Task: estimate the r2SCAN+rVV10 result for the etch step (*O)3SiF + H2(g) → (*O)2SiHF + *OH (H2 breaking the Si-O back bond) on α-cristobalite SiO2 cut along the (101) plane and hydroxylated to 4.9 Q³ Si–OH groups per nm² (computational cell spanning 1.63 nm² in the surface plane) (remark: charges from the smooth valence density).
Answer: q_Bader(TS) summed over the atoms from the gas -0.02 e and combined Bader charge of the atoms originally in the gas phase, with the products still adsorbed 0.04 e